When monolayer boron phosphide on a polar monolayer of CuInP2Se6 (2×2 on 1×1 cells, the polar layer strained to fit, the polar layer's dipole towards boron phosphide, which lies on its side with the Cu) is calculated with rev-vdW-DF2 with spin-orbit coupling (remark: not checked against measurements), the valence band offset (boron phosphide's edge minus the polar layer's) is 0.072 eV, the valence band edge of boron phosphide relative to the vacuum below the polar layer is -5.746 eV, the conduction band offset (boron phosphide's edge minus the polar layer's) is 0.039 eV and the conduction band edge of boron phosphide relative to the vacuum below the polar layer is -4.892 eV.